Simulation summary

Rb2CdHfSe4 (space group P-6m2, hexagonal), (0001) biaxial strain, ε∥ = +1.5%, ε⊥ = 0 by optB88-vdW -> calculated band gap 0.00 eV
Fe14CoNi (space group Cmmm, orthorhombic), (001) biaxial strain, ε∥ = +2%, ε⊥ = 0 by PBEsol -> calculated band gap 0.00 eV